Calculated properties

HSE06 on r2SCAN+rVV10 geometries run on vacuum-separated ZrO2 (201) slab containing 3 cation planes and constructed from the antipolar orthorhombic structure (space group Pbca), indexed on a 10.1 × 5.3 × 5.1 Å cell, bare (remark: not checked against measurements; the film left that phase as it relaxed, and what it became depends on the search; the k-mesh can miss a band edge) finished: mean ionization potential (IP) of the top and bottom surfaces = 7.52 eV, Eea averaged over the two sides = 2.20 eV, theoretical VBM–CBM gap (counting any surface states) = 5.33 eV
HSE06 on r2SCAN+rVV10 geometries run on a free-standing (010) film of 6 cation layers cut from monoclinic (P21/c) HfO2, with 4 H2O taken up on each face per 26 Å² cell (remark: this method missed its lab check; some molecules are loosely bound and turn easily; sensitive to the arrangement of H; the k-mesh can miss a band edge) finished: mean bulk-based ionization potential (IP) of the top and bottom surfaces = 6.37 eV